Computed values

Calculations on hollandite-type KIr4O8 (space group I4/m) with r2SCAN meta-GGA yield a volume-normalized absorption cross section of a small nanosphere in water (400–700 nm) of 11 μm²/μm³ and a volume-normalized absorption cross section of a small nanosphere in water (700–1350 nm) of 6.7 μm²/μm³.

With r2SCAN meta-GGA, we obtain for BaPd3Te2 (space group C2/m) a volume-normalized absorption cross section of a small nanosphere in water (400–700 nm) of 13 μm²/μm³ and a volume-normalized absorption cross section of a small nanosphere in water (700–1350 nm) of 14 μm²/μm³.

Calculations on Pd3Ge (space group Pnma) with r2SCAN meta-GGA yield a volume-normalized absorption cross section of a small nanosphere in water (400–700 nm) of 17 μm²/μm³ and a volume-normalized absorption cross section of a small nanosphere in water (700–1350 nm) of 4.4 μm²/μm³.

With r2SCAN meta-GGA, we obtain for La3Al2 (space group Immm) a volume-normalized absorption cross section of a small nanosphere in water (400–700 nm) of 16 μm²/μm³ and a volume-normalized absorption cross section of a small nanosphere in water (700–1350 nm) of 4.5 μm²/μm³.